First-principles data

[r²SCAN] amorphous InGaZnO4 (cooled at 270 K/ps), O atom (bonded to 1 In and 3 Zn; 3.16 Å from the defect) at interstitial H (charge -1; as a hydroxyl; nearest metals Zn at 2.4 Å, Zn at 2.5 Å, Ga at 2.5 Å, Zn at 2.9 Å and Zn at 3.1 Å) (remark: such values missed their lab check; a learned potential made the glass; metals trap two of the electrons, and in HSE06 such forms are almost never as stable as charge +1; the sign means little, as η is near 1): quadrupole coupling C_Q of ¹⁷O = 1.39 MHz, field-gradient asymmetry η = 0.99